Simulation summary

compound & space group & case & theory & remark & result \\
\hline
GaN & - & N–Sc complex (N$_\text{i}$–Sc$_\text{Ga}$), lowest formation energy configuration for each q & r2SCAN & not checked against measurements & relaxation volume in charge state 0 16.0 Å^3; strain derivative of the formation energy in charge state 0 under tensile biaxial strain in the (001) plane -382 meV/%; lowest slope of formation energy vs. tensile strain among defect orientations, uniaxial stress along [100], charge 0 -165 meV/%; strain derivative of the defect formation energy for uniaxial stress along [100] (tensile strain positive), charge state 0, maximum over defect orientations -59 meV/% \\
rhombohedral LaAlO3 & R-3c & F on O's site next to Mg on Al's site, in its lowest form at each charge & DD-r²SCAN & rough, as the host's stress is far from linear; not checked against measurements & relaxation volume in charge state 0 6.5 Å^3; strain derivative of the formation energy in charge state 0 under tensile biaxial strain in the (001) plane -144 meV/%; lowest slope of formation energy vs. tensile strain among defect orientations, uniaxial stress along [100], charge 0 -40 meV/%; strain derivative of the defect formation energy for uniaxial stress along [100] (tensile strain positive), charge state 0, maximum over defect orientations -29 meV/% \\
wurtzite ZnO & P63mc & Cu on Zn's site next to S on O's site, in its lowest form at each charge & HSE06 & not checked against measurements & relaxation volume of the defect with charge +2, electron chemical potential at the VBM 22.7 Å^3; relaxation volume for q = +2, E$_{F}$ at the CBM 27.9 Å^3; strain derivative of the defect formation energy, dE_f/dε, for biaxial tension in the (001) plane, q = +2, E$_{F}$ at the VBM -181 meV/%; strain derivative of the defect formation energy for uniaxial stress along [100] (tensile strain positive), charge state +2, E$_{F}$ at the VBM, minimum over defect orientations -89 meV/%; maximum strain derivative of the defect formation energy over orientations, uniaxial tension along [100], charge state +2, Fermi level at the VBM 9 meV/% \\
PtAl2 & Fm-3m & added C atom, having taken the site of one Pt, which it pushed off & r2SCAN & another form has nearly the same energy & relaxation volume in a 192-site supercell -4.4 Å^3; distance from the point-defect atom to the closest aluminum atom 2.08 Å; QTAIM charge of the C defect atom -2.92 e \\
bixbyite In$_{2}$O$_{3}$ & Ia-3, #206 & Zn–N complex (Zn$_\text{In}$–N$_\text{O}$), lowest formation energy configuration for each q & r2SCAN & not checked against measurements & relaxation volume of the defect with charge +3, electron chemical potential at the VBM 10.7 Å^3; relaxation volume for q = +3, E$_{F}$ at the CBM 26.9 Å^3 \\
α-quartz GeO$_{2}$ & - & interstitial Cu atom (Cu$_\text{i}$), in the lowest-energy configuration along its migration path & r2SCAN & a rival form or path lies close; not checked against measurements & relaxation volume of the defect with charge +2, electron chemical potential at the VBM 4.8 Å^3; relaxation volume for q = +2, E$_{F}$ at the CBM 18.1 Å^3 \\
4H-SiC & P6$_{3}$mc, #186 & vanadium-on-Si substitution adjacent to a P-on-C substitution, lowest formation energy configuration for each q & DD-r²SCAN & not checked against measurements & relaxation volume in charge state 0 15.3 Å^3; strain derivative of the formation energy in charge state 0 under tensile biaxial strain in the (001) plane -515 meV/%; strain derivative of the defect formation energy under uniaxial tension along [100], charge state 0 -205 meV/% \\
MgO & - & Sc–Sc complex (Sc$_\text{Mg}$–Sc$_\text{Mg}$), lowest formation energy configuration for each q & r2SCAN & the pair may not be bound; not checked against measurements & relaxation volume of the defect with charge +2, electron chemical potential at the VBM 10.9 Å^3; relaxation volume for q = +2, E$_{F}$ at the CBM 30.5 Å^3; biaxial strain coefficient of the defect formation energy ((001) plane, tensile positive), lowest value over all orientations, charge state +2, Fermi energy at the valence-band edge -159 meV/%; (dE_f/dε_∥)_max over orientations, (001) biaxial strain, tension positive, q = +2, E$_{F}$ = E$_{VBM}$ -157 meV/%; strain derivative of the defect formation energy for uniaxial stress along [110] (tensile strain positive), charge state +2, E$_{F}$ at the VBM, minimum over defect orientations -79 meV/%; maximum strain derivative of the defect formation energy over orientations, uniaxial tension along [110], charge state +2, Fermi level at the VBM -73 meV/% \\
Ta & Im-3m & Co on Ta's site next to a vacancy of Ta, in the lowest form on its migration path & r2SCAN & the same calculation in PBEsol missed its lab check & defect relaxation volume -15.8 Å^3 \\
V$_{2}$AlC & P6$_{3}$/mmc, #194 & boron trapped by the carbon vacancy, B coordinated by 6 V & r2SCAN & rough, from a coarse k-mesh & defect relaxation volume 1.5 Å^3 \\
CuAu-I ordered InGaAs2 & P-4m2 & Te on As's site next to a vacancy of In, an ordered alloy, in its lowest form at each charge & r2SCAN & the spin is unsure; not checked against measurements & relaxation volume in charge state 0 -12.7 Å^3; strain derivative of the formation energy in charge state 0 under tensile biaxial strain in the (001) plane 126 meV/%; min. dE_f/dε over orientations (uniaxial stress ∥ [100], tetragonal cell, tensile ε > 0, q = 0) 56 meV/%; strain coefficient of the formation energy (tension positive) for uniaxial loading along [100] of the tetragonal cell with free lateral relaxation, most positive over orientations, charge 0 68 meV/% \\
beta-Ga2O3 & C2/m & C on O's site next to Fe on Ga's site, in its lowest form at each charge & HSE06 & not checked against measurements & relaxation volume of the defect with charge -1, electron chemical potential at the VBM 7.1 Å^3; relaxation volume for q = -1, E$_{F}$ at the CBM -0.3 Å^3 \\
sinoite (Si$_{2}$N$_{2}$O) & - & interstitial P atom (P$_\text{i}$), in the lowest-energy configuration along its migration path & PBEsol & not checked against measurements & relaxation volume of the defect with charge +1, electron chemical potential at the VBM 3.8 Å^3; relaxation volume for q = +1, E$_{F}$ at the CBM 14.2 Å^3 \\
wurtzite BeO & P6$_{3}$mc, #186 & interstitial In atom (In$_\text{i}$), in the lowest-energy configuration along its migration path & PBEsol & a rival form or path lies close; not checked against measurements & relaxation volume of the defect with charge +1, electron chemical potential at the VBM 26.2 Å^3; relaxation volume for q = +1, E$_{F}$ at the CBM 33.9 Å^3 \\
zinc-blende GaAs & F-43m & Mo on Ga's site, in its lowest form at each charge & r2SCAN & - & relaxation volume of the defect with charge -1, electron chemical potential at the VBM 2.4 Å^3; relaxation volume for q = -1, E$_{F}$ at the CBM -15.3 Å^3; strain derivative of the defect formation energy, dE_f/dε, for biaxial tension in the (001) plane, q = -1, E$_{F}$ at the VBM -12 meV/%; formation energy change per unit tensile strain under [110] uniaxial stress, q = -1, E$_{F}$ at the valence band maximum -6 meV/% \\
Si & - & S–vacancy pair (Va$_\text{Si}$–S$_\text{Si}$), lowest formation energy configuration for each q & r2SCAN & the spin is unsure & relaxation volume in charge state 0 -21.8 Å^3; lower bound over defect orientations of the formation energy change per unit tensile biaxial strain in the (001) plane, defect charge 0 74 meV/%; upper bound over defect orientations of the formation energy change per unit tensile biaxial strain in the (001) plane, defect charge 0 213 meV/%; lowest slope of formation energy vs. tensile strain among defect orientations, uniaxial stress along [110], charge 0 3 meV/%; strain derivative of the defect formation energy for uniaxial stress along [110] (tensile strain positive), charge state 0, maximum over defect orientations 196 meV/% \\
monoclinic ZrO$_{2}$ & - & vacancy–La complex (Va$_\text{O}$–La$_\text{Zr}$), lowest formation energy configuration for each q & r2SCAN & not checked against measurements & relaxation volume in charge state 0 7.6 Å^3 \\
WSi$_{2}$ & I4/mmm, #139 & He hopping between interstitial positions, highest saddle point along the three-dimensional migration path, He with 1 W in its first coordination shell & r2SCAN & rough, from a coarse k-mesh & defect relaxation volume 10.4 Å^3 \\
hexagonal La$_{2}$O$_{3}$ & P-3m1, #164 & interstitial Zr atom (Zr$_\text{i}$), in the lowest-energy configuration along its migration path & r2SCAN & a rival form or path lies close; not checked against measurements & relaxation volume of the defect with charge +2, electron chemical potential at the VBM 13.8 Å^3; relaxation volume for q = +2, E$_{F}$ at the CBM 14.4 Å^3 \\
W$_{5}$Si$_{3}$ & I4/mcm, #140 & Cl at a vacancy of W near W on Si's site, replacing one 8h Si atom & r2SCAN & - & relaxation volume in a 192-site supercell 10.7 Å^3; distance from the point-defect atom to the closest tungsten atom 2.33 Å; QTAIM charge of the Cl defect atom -0.76 e \\
InP & - & P–Cd complex (P$_\text{In}$–Cd$_\text{In}$), lowest formation energy configuration for each q & r2SCAN & - & relaxation volume of the defect with charge +1, electron chemical potential at the VBM -15.7 Å^3; relaxation volume for q = +1, E$_{F}$ at the CBM -2.0 Å^3; biaxial strain coefficient of the defect formation energy ((001) plane, tensile positive), lowest value over all orientations, charge state +1, Fermi energy at the valence-band edge 51 meV/%; (dE_f/dε_∥)_max over orientations, (001) biaxial strain, tension positive, q = +1, E$_{F}$ = E$_{VBM}$ 65 meV/%; strain derivative of the defect formation energy for uniaxial stress along [110] (tensile strain positive), charge state +1, E$_{F}$ at the VBM, minimum over defect orientations 23 meV/%; maximum strain derivative of the defect formation energy over orientations, uniaxial tension along [110], charge state +1, Fermi level at the VBM 32 meV/% \\
alpha-Al$_{2}$O$_{3}$ & R-3c, #167 & Ca–Ca complex (Ca$_\text{Al}$–Ca$_\text{Al}$), lowest formation energy configuration for each q & HSE06 & not checked against measurements & relaxation volume of the defect with charge -1, electron chemical potential at the VBM 24.0 Å^3; relaxation volume for q = -1, E$_{F}$ at the CBM 15.8 Å^3 \\
Mo$_{3}$Si & Pm-3n, #223 & interstitial S atom (S$_\text{i}$), a further low-energy site, S surrounded by 1 Si and 4 Mo, offset 1.33 Å from the closest undisplaced Si position & r2SCAN & rough, from a coarse k-mesh & defect relaxation volume 19.7 Å^3 \\
monoclinic HfO$_{2}$ & P2$_{1}$/c, #14 & La–C complex (La$_\text{Hf}$–C$_\text{O}$), lowest formation energy configuration for each q & r2SCAN & not checked against measurements & relaxation volume in charge state 0 18.3 Å^3 \\